Simulation summary

crystal	system	theory	remark	result
a free-standing (011) film of 8 cation layers cut from monoclinic (P21/c) HfO2	with 1 × (O replaced by 2 Cl) on each face per 37 Å² cell	r2SCAN+rVV10	not checked against measurements; the k-mesh can miss a band edge	bulk-referenced electron affinity (average of the two surfaces) 4.22 eV
free-standing ZrO₂ slab (parent phase: monoclinic P21/c, orientation: (100), cation layers: 6)	at -3% biaxial strain, bare	HSE06 on r2SCAN+rVV10 geometries	not checked against measurements; the k-mesh can miss a band edge	bulk-referenced electron affinity (average of the two surfaces) 2.88 eV
isolated slab with 6 metal-atom layers built from bulk ferroelectric Pca21 Hf₀.₅Zr₀.₅O₂ in the (101) orientation	polar axis c, Hf and Zr in alternate planes, with 1 × (OH⁻ added on the positive face and H⁺ added on the negative face) per 37 Å² cell	one-shot HSE06 on r2SCAN+rVV10 orbitals and geometries	not checked against measurements; sensitive to the arrangement of H; the k-mesh can miss a band edge	electron affinity E_vac − EC (bulk EC, surface with positive bound polarization charge) 1.32 eV; electron affinity E_vac − EC (bulk EC, surface with negative bound polarization charge) 1.28 eV